Al4C2Si, thin (11-20)-oriented layer, about 7 Å thick (on the ordered crystal's own axes), with Ge for the outermost Si by DFT-PBEsol → ionization potential 4.18 eV
open-framework Si (Si24) (Cmcm), (001) surface, 12.7 Å film, hydrogen-capped by DFT-PBEsol → ionization potential 4.38 eV
germanium monoselenide (GeSe), isolated sheet by DFT-PBEsol → ionization potential 4.59 eV
TlGaSSe (#156), isolated sheet, 2 layers by PBE+D3(BJ) (remark: doubtful) → ionization potential 4.63 eV
SnGe2C3 (#44), (010) slab, 5.0 Å film, hydrogen-capped by DFT-PBEsol → ionization potential 4.41 eV
yttrium hafnate (Y2Hf2O7) (#12), (010) slab, 4.7 Å film by HSE03 → ionization potential 5.92 eV
GeSb2Se4, Te_Se (site 4 of 4) in a sheet, 1 in 16 by r²SCAN+rVV10 (remark: doubtful) → ionization potential 4.75 eV
ordered Ga0.5Al0.5N (#26), (010) slab, 16.3 Å film by PBE0@PBE → ionization potential 7.11 eV
Bi2InSbTe6, sheet by hybrid DFT (HSE06) (remark: doubtful) → ionization potential 5.34 eV
ordered Mo0.5W0.5S2, isolated sheet by HSEsol → ionization potential 6.28 eV
SC16 gallium(III) arsenide, (001) slab, 10.6 Å film by DFT (LDA) → ionization potential 4.92 eV [experimental value: GaAs (F-43m): ionisation energy = 5.4 eV ((001) face, c(2x8) reconstruction, corrected value, ultraviolet photoemission)]
C2Si (#156), (11-20) slab, 8.8 Å film by r²SCAN+rVV10 → ionization potential 5.04 eV
Y4InN5 (Immm), (010) surface, 4.8 Å film by DFT-PBEsol → ionization potential 3.42 eV
Hf2N2ClBr (#160), isolated sheet, 2 layers by DFT-PBE (remark: doubtful) → ionization potential 6.11 eV
Sb2Se2Te, isolated sheet, under -1.6% of biaxial strain in its plane by DFT-PBEsol (remark: doubtful) → ionization potential 5.20 eV
wurtzite MgTe (P63mc), (11-20) surface, 20.5 Å film by PBE+D3(BJ) → ionization potential 5.84 eV
HgMg3S3Se (#156), (11-20) slab, 10.3 Å film by HSE03 → ionization potential 6.37 eV
indium monotelluride (InTe) (#140), (101) slab, 8.1 Å film by DFT (LDA) → ionization potential 4.47 eV
HfZrO4 (Pmmn), (100) surface, 5.3 Å film by DFT (LDA) → ionization potential 4.86 eV
hafnia (HfO2) (#137), (100) slab, 5.3 Å film by DFT-PBEsol → ionization potential 4.65 eV
K2NiF4-type barium orthostannate, (001) slab, 19.8 Å film by RPBE → ionization potential 3.05 eV
β-silicon nitride, (0001) slab, 7.3 Å film by rev-vdW-DF2 → ionization potential 5.95 eV
zinc dichloride (ZnCl2) (#166), isolated sheet, 1 layer by RPBE+D3+U → ionization potential 7.89 eV
LaAlH6 (#166), (11-20) slab, 16.1 Å film by DFT-PBE → ionization potential 5.38 eV
InB2N3, isolated sheet by DFT (LDA) → ionization potential 5.55 eV
YPb2VO6 (#38), (010) slab, 6.2 Å film by DFT-PBEsol → ionization potential 5.12 eV
PbV2O6 (C2/m), sheet, 1 layer by rev-vdW-DF2 → ionization potential 7.72 eV
Ga3P2As (Imm2), (010) surface, 17.8 Å film by HSE06@PBE → ionization potential 5.50 eV
α-Al2O3 (R-3c), (0001) surface, 4.4 Å film by DFT-PBEsol → ionization potential 5.71 eV
beta-sodium disulfide (#194), (11-20) slab, 4.5 Å film by DFT-PBE → ionization potential 3.87 eV
zinc-blende CdSe (F-43m), (110) surface, 8.7 Å film by PBE+D4 → ionization potential 5.76 eV [experimental value: CdSe (wurtzite, P63mc): ionisation energy = 6.62 eV ((110) face, photothreshold)]
HfZrSe4, sheet by DFT-PBE → ionization potential 5.60 eV